Computed values

1. orthorhombic Y₄C₅ (Pbam), isolated B solute atom: r²SCAN solution energy of B on the C site -0.54 eV, C-site substitutional solution enthalpy of B at solute saturation 0.80 eV, ΔV per B-for-C substitution 3.7 Å³
2. monoclinic ordered Ta₀.₅Nb₂.₅C₂ (C2/m), isolated B solute atom: r²SCAN solution energy of B on the C site -0.85 eV, C-site substitutional solution enthalpy of B at solute saturation 0.56 eV, ΔV per B-for-C substitution 2.1 Å³
3. ZrNb5C5 (C2/m), dilute B solute: r²SCAN solution energy of B on the C site -0.80 eV, C-site substitutional solution enthalpy of B at solute saturation 0.61 eV, ΔV per B-for-C substitution 2.5 Å³